Formula, Space group, Case, Theory, Remark, Result, measured
BaAl2GeS6, "P1, triclinic", -, r²SCAN, signs depend on the cell's orientation, e11 coefficient -0.03 C/m2; e12 coefficient 0.05 C/m2; e13 coefficient -0.07 C/m2; e14 coefficient 0.19 C/m2; e15 coefficient 0.29 C/m2; e16 coefficient -0.06 C/m2, -
LiHSO4, "P21/c, monoclinic", -, r²SCAN+rVV10, -, formation energy per atom -1.67 eV/atom, formation enthalpy -1143 kJ/mol
Ba2CrSbO6, Fm-3m, -, r²SCAN+U, -, atomic volume 13.1 A^3/atom, -
La3AuGeS7, "P63, hexagonal", -, r²SCAN, -, Raman shift Δν̃ of the most intense peak 359 cm-1; integrated intensity of the strongest Raman line as a percentage of the total 36; Raman efficiency dS/dΩ of the most intense line 1300 ×10⁻⁹ per cm per sr; total Raman scattering efficiency 3600 ×10⁻⁹ per cm per sr; mean optical dielectric constant 6.98, -
beta-MgMoO4, C2/m, -, r²SCAN, -, temperature coefficient of the conduction band edge at 300 K (fixed lattice) -0.58 meV/K; conduction band edge shift due to zero-point motion in a fixed cell -423 meV; CBM renormalization at 300 K without thermal expansion -520 meV, -
BaIrO3, "C2/c, monoclinic", -, r²SCAN, -, phonon band center 279 cm-1; Debye characteristic temperature from the first moment of the phonon spectrum 535 K; widest phononic band gap 38 cm-1; vibrational energy at 0 K 51.9 meV per atom; cv at 298 K 0.275 kJ/(kg K), "BaIrO3 (3C): Debye temperature 335 K (calorimetric, low-temperature specific heat)"
ScSe2, "C2/m, monoclinic", conduction-band electrons, r²SCAN with spin–orbit coupling, -, thermoelectric power at 300 K and a carrier density of 1e+18 cm⁻³ -558 μV K⁻¹; thermoelectric power at 300 K and a carrier density of 1e+19 cm⁻³ -361 μV K⁻¹; thermoelectric power at 300 K and a carrier density of 1e+20 cm⁻³ -175 μV K⁻¹; thermoelectric power at 300 K and a carrier density of 1e+21 cm⁻³ -41 μV K⁻¹, -
Zn3BeO4, "I-42m, tetragonal", -, HSE, -, electronic part of the relative permittivity (εel) 3.58; refractive index 1.89; Δn 0.000; sub-bandgap reflectance 0.095; electronic polarizability 9.09 Å³ per formula unit, -